Simulation summary

LaPO4 (space group Cmcm) was studied in DFT (r2SCAN), where its rms vibrational amplitude of lanthanum along a single axis at T = 298 K equals 0.075 Å, its rms vibrational amplitude of phosphorus along a single axis at T = 298 K equals 0.074 Å and its rms vibrational amplitude of oxygen along a single axis at T = 298 K equals 0.102 Å. scheelite-type ReAgO4 was studied in DFT (r2SCAN), where its rms vibrational amplitude of silver along a single axis at T = 298 K equals 0.136 Å, its rms vibrational amplitude of rhenium along a single axis at T = 298 K equals 0.113 Å and its rms vibrational amplitude of oxygen along a single axis at T = 298 K equals 0.139 Å. Cs2LiVS4 (space group Fddd) was studied in r2SCAN+rVV10, where its rms vibrational amplitude of cesium along a single axis at T = 298 K equals 0.179 Å, its rms vibrational amplitude of lithium along a single axis at T = 298 K equals 0.172 Å, its rms vibrational amplitude of vanadium along a single axis at T = 298 K equals 0.129 Å and its rms vibrational amplitude of sulfur along a single axis at T = 298 K equals 0.157 Å. Within DFT (r2SCAN), BeMgSi2P4 (space group I-4) is found to have an rms vibrational amplitude of magnesium along a single axis at T = 298 K of 0.096 Å, an rms vibrational amplitude of beryllium along a single axis at T = 298 K of 0.095 Å, an rms vibrational amplitude of silicon along a single axis at T = 298 K of 0.077 Å and an rms vibrational amplitude of phosphorus along a single axis at T = 298 K of 0.080 Å.